Computed values

Li4FeN2 (Immm, #71); DFT-r2SCAN; volume per atom 12.7 Å^3/atom
MgZn (Pmma, #51); DFT-r2SCAN; volume per atom 17.3 Å^3/atom
Mg4HfAl3B4 (P3m1, #156); DFT-r2SCAN; volume per atom 14.7 Å^3/atom
GaAlN2 (P3m1, #156); r2SCAN+rVV10; volume per atom 10.8 Å^3/atom
MgBe4S5 (C2, #5); DFT-r2SCAN; volume per atom 15.9 Å^3/atom
Hf2V2AlC2N (P63/mmc); DFT-r2SCAN; volume per atom 12.1 Å^3/atom
BrCl2 (Cmce, #64); r2SCAN+rVV10; volume per atom 27.7 Å^3/atom
Mo2B2TeSe5 (P3m1); r2SCAN+D4; volume per atom 19.9 Å^3/atom